Simulation summary

| crystal | space group | system | functional | remark | result |
|---|---|---|---|---|---|
| Au2Zr | - | (100)-oriented film, ~7 Å thick, outermost Au replaced by Ag | DFT (PBEsol) | - | average DOS within approximately ±0.2 eV of the Fermi level 1.004 states/eV per atom |
| Li2InGaSe4 | I-4 | neutral Ga-on-Li antisite (site 1 of 2), 40-atom cell | PBE0 | doubtful | calculated largest spacing between adjacent energy levels near the Fermi level 2.036 eV |
| monoclinic Tl2HSBr | P21/m | - | r2SCAN meta-GGA | - | minimum atomic pair distance r_min 1.348 angstrom |
| triclinic PbSnCs2Se6 | P1 | - | DFT-LDA | doubtful: it includes the strain energy of another functional's geometry | ΔH_f -0.56 eV/atom |
| alpha-W2LuKO8 | - | neutral Va_O (site 2 of 4), 24 atoms per supercell | DD-PBE0 | - | calculated largest spacing between adjacent energy levels near the Fermi level 2.642 eV; calculated highest occupied to lowest unoccupied eigenvalue gap 2.354 eV; total spin magnetic moment of the cell 2 Bohr magnetons; largest atomic spin magnetic moment 0.682 Bohr magnetons |
| Nb3MoRu | Cmcm | (110) surface, 8.7 Å film | optPBE-vdW | doubtful: it includes the strain energy of another functional's geometry | specific surface energy 2.74 J/m^2 |
| rhombohedral WZnF6 | R-3 | Nb_W, 1/4 substitution | AM05 | doubtful: it includes the strain energy of another functional's geometry | substitution energy -3.93 eV |
| tetragonal Fe2GdB2 | I4/mmm | neutral Va_Fe, 25 atoms per supercell | PBEsol+DMFT | - | maximum long-time d-shell magnetic moment in the paramagnetic phase 0.530 Bohr magnetons; largest unscreened (instantaneous) d-shell local moment 1.777 Bohr magnetons |